DFT results

At the r²SCAN level, GaAlO3 (space group R3c, no. 161) shows a magnetic moment per atom of 0.0 μ_B/atom.

According to r²SCAN, CaSn3F12 (space group P-1) has a magnetic moment per atom of 0.0 μ_B/atom.

At the r²SCAN level, BaCu9Ge4 (space group I4/mcm, no. 140) shows a magnetic moment per atom of 0.0 μ_B/atom.

According to r²SCAN+rVV10, SbB3N3F3 (space group P1, no. 1) has a magnetic moment per atom of 0.0 μ_B/atom.

At the r²SCAN+rVV10 level, CdGe3S4 (space group R-3m, no. 166) shows a magnetic moment per atom of 0.0 μ_B/atom.

According to r²SCAN, BaLaMgNbO6 (space group R3) has a magnetic moment per atom of 0.0 μ_B/atom.

According to rev-vdW-DF2, MgCo2Ga4Ge (space group P2) has a magnetic moment per atom of 0.0 μ_B/atom.

At the r²SCAN level, Ni2Pd5Al8 (space group R-3m, no. 166) shows a magnetic moment per atom of 0.0 μ_B/atom.